DFT results

According to RPBE//rev-vdW-DF2, the AlCl adlayer on the Al-terminated NiAl(100) surface (surface cell area 1.0 nm²) (remark: not checked against measurements) has an average E_ads at 8.0 adsorbates/nm², negative for exothermic adsorption of -1.71 eV, an average E_ads at 9.0 adsorbates/nm², negative for exothermic adsorption of -1.61 eV and an average E_ads at 10.0 adsorbates/nm², negative for exothermic adsorption of -1.41 eV.

At the rev-vdW-DF2 level, 1,3-cyclohexadiene adsorbed on Rh(100) (1.82 nm² cell, chd: 1,3-cyclohexadiene) (remark: not checked against measurements; a forced packing, past saturation) shows an average E_ads at 3.3 adsorbates/nm², negative for exothermic adsorption of -1.63 eV.

According to r2SCAN+rVV10//rev-vdW-DF2, NH3 on RuAl(110) with mixed Al/Ru termination (surface cell area 1.01 nm²) (remark: not checked against measurements; at best metastable in rev-vdW-DF2; the slab's lower magnetic state isn't used) has an average E_ads at 6.9 adsorbates/nm², negative for exothermic adsorption of -0.70 eV.

According to rev-vdW-DF2, an adlayer of vtms on Al/Cu-terminated θ-CuAl2(101) (1.88 nm² cell, vtms: vinyltrimethylsilane, SiC5H12) (remark: not checked against measurements) has an average E_ads at 0.5 adsorbates/nm², negative for exothermic adsorption of -0.87 eV, an average E_ads at 1.1 adsorbates/nm², negative for exothermic adsorption of -0.86 eV, an average E_ads at 1.6 adsorbates/nm², negative for exothermic adsorption of -0.87 eV, an average E_ads at 2.1 adsorbates/nm², negative for exothermic adsorption of -0.91 eV and an average E_ads at 2.7 adsorbates/nm², negative for exothermic adsorption of -0.81 eV.